{"formula": "the reaction Ru(CH2CHCHCH2)* → Ru* + CH2CHCHCH2* on Ru(0001)", "xc": "harmonic transition-state theory on optB88-vdW//rev-vdW-DF2", "remark": "the same calculation in rev-vdW-DF2 missed its lab check on barriers", "log10(k_f/s⁻¹) at 200 °C": 8.3, "log10(k_f/s⁻¹) at 300 °C": 9.1, "log10(k_f/s⁻¹) at 400 °C": 9.6, "log10 of the reverse rate constant in s⁻¹ at 300 °C, per site at unit coverages": 7.6}
{"formula": "CH2CCHCCH2(ads) → CH2CCHCCH(ads) + H(ads) on the Mo(111) surface", "xc": "harmonic transition-state theory on optB88-vdW//rev-vdW-DF2", "remark": "the same calculation in rev-vdW-DF2 missed its lab check on barriers", "log10(k_f/s⁻¹) at 200 °C": 9.2, "log10(k_f/s⁻¹) at 300 °C": 9.8, "log10(k_f/s⁻¹) at 400 °C": 10.3, "log10 of the reverse rate constant in s⁻¹ at 300 °C, per site at unit coverages": 7.0}